Computed values

compound	symmetry	case	functional	remark	result
Cd$_2$HgSnS$_4$ (cadmium mercury tin sulfide)	Pmm2	-	r2SCAN+SOC	-	calculated band gap E$_g$ 1.05 eV
Mg3SSe2	P3m1	-	LDA	-	cell volume per atom 24.2 A^3/atom
YbNi$_2$Si$_2$ (ytterbium nickel silicide)	I4/mmm	-	r²SCAN	doubtful: two programs disagree under PBEsol	near-Fermi-level density of states (DOS, window half-width ≈ 0.2 eV) 1.329 states/eV per atom
Hf-Ga-Bi compound Hf$_2$GaBi$_3$	P-4m2	at a pressure of 3 GPa	optB88-vdW	-	cell volume per atom 23.7 A^3/atom
cubic distrontium silicide	Fm-3m	-0.8% biaxial strain parallel to (001)	LDA	-	calculated direct band gap 0.229 eV
nickel diselenide	P-3m1	-2.4% biaxial strain parallel to (0001)	vdW-DF-cx	-	lowest q = 0 optical phonon frequency ν$_{opt}$ (minus sign if imaginary) 129.7 1/cm
trilithium tantalate	C2/m	-	LDA	-	formation energy from the elements -2.78 eV/atom
Rb$_2$PdAuF$_6$ (rubidium palladium gold fluoride)	Fm-3m	-	PBEsol	-	cell volume per atom 16.4 A^3/atom
Ti6N	P-31m	+0.5% biaxial strain in the (0001) plane	PET-OMat-S (machine-learned potential)	-	lowest q = 0 optical phonon frequency ν$_{opt}$ (minus sign if imaginary) 164.0 1/cm
TiMnGa	I4mm	-	PBEsol	without LO-TO splitting	top zone-centre optical mode 327 1/cm
ordered Sn$_{2.5}$Si$_{0.5}$N$_4$	Pm	-	r²SCAN	-	mass density 5.700 g cm⁻³; average nearest-neighbour interatomic distance 1.947 angstrom; lattice constant a 8.483 angstrom; b-axis length 3.338 angstrom; unit-cell parameter c 8.631 angstrom; conventional unit cell angle β 119.0 degrees
ordered FeAl$_{1.5}$Ga$_{0.5}$	C2	-	SevenNet-0 (machine-learned potential)	-	speed of sound (shear waves, polycrystal) 2.138 km/s; θ$_D$ from elastic constants 307.0 K